Within r2SCAN+rVV10, In2 Se1 Sn1 (I-42d, tetragonal) is found to have a shear modulus of 17 GPa and a Young's modulus (Y) of 45 GPa.
Au7 Ba12 Sr1 (R-3, rhombohedral) was studied in DFT-r2SCAN, where its shear modulus equals 8 GPa and its Young's modulus (Y) equals 21 GPa.
Al1 B2 O6 Sc1 (R-3, rhombohedral) was studied in DFT-r2SCAN, where its shear modulus equals 112 GPa and its Young's modulus (Y) equals 284 GPa.
Ru2WSi (P4/mmm) was studied in DFT-r2SCAN, where its shear modulus equals 159 GPa and its Young's modulus (Y) equals 408 GPa.
Within DFT-r2SCAN, Bi1 Mo1 O4 (P-1, triclinic) is found to have a shear modulus of 29 GPa and a Young's modulus (Y) of 71 GPa.
Al3 Gd2 (Fdd2, orthorhombic) was studied in DFT-r2SCAN, where its shear modulus equals 44 GPa and its Young's modulus (Y) equals 109 GPa.
Hf4 In1 N3 (P63/mmc, hexagonal) was studied in DFT (LDA), where its shear modulus equals 125 GPa and its Young's modulus (Y) equals 313 GPa.
Pt9Zn2Sb (P4/mmm) was studied in DFT (LDA), where its shear modulus equals 83 GPa and its Young's modulus (Y) equals 225 GPa.